| Formula | Symmetry | Case | Functional | Result |
|---|---|---|---|---|
| Rh$_{2}$Ni$_{2}$Mg$_{3}$In intermetallic | Fmmm | biaxially strained by +1.5% in the (100) plane | HSE03 | density of states within about 0.2 eV of the Fermi level 0.196 states/eV per atom; energy relative to the unstrained cell 3.970 meV/atom; mean in-plane stress, positive in tension 2.984 GPa |
| Nb$_{2}$Ta$_{3}$ intermetallic | C2/m | - | HISS | density of states within about 0.2 eV of the Fermi level 0.989 states/eV per atom |
| L10 AuCu | - | -1% uniaxial deformation along [110] | rVV10+SOC | density of states within about 0.2 eV of the Fermi level 0.322 states/eV per atom; mean Fermi velocity 8.803 10⁵ m/s; energy relative to the unstrained cell 0.288 meV/atom; uniaxial stress, positive in tension -0.567 GPa |
| AuSbSn | P4/nmm | - | DFT (LDA) | density of states within about 0.2 eV of the Fermi level 0.484 states/eV per atom |